Simulation summary

Compound, Space group, Functional, net magnetic moment μ [μ_B/atom], observed
tetragonal Li₃Mn₂In₃O₈, P4̄m2, r²SCAN+U, 0.00, -
hexagonal Zr₆RuSb₂, P6̄2m, r²SCAN, 0.00, -
monoclinic Cd₃GaSb₃, P2₁, r²SCAN+rVV10, 0.00, -
Eu2SiO4, C2/m, r²SCAN+rVV10, 2.00, "Eu2SiO4 (orthorhombic, Pnma): saturation moment per atom = 1.86 μB (single crystal, 0 K)"